At the optB88-vdW level, a Pb dopant on a Li site (next to 1 As, 3 Li and 2 Sb) in ordered CsLi₂As₀.₅Sb₀.₅ in Pmm2 (on 1 of 16 sublattice sites) (remark: doubtful: it includes the strain energy of another functional's geometry) shows a substitution energy of 1.59 eV.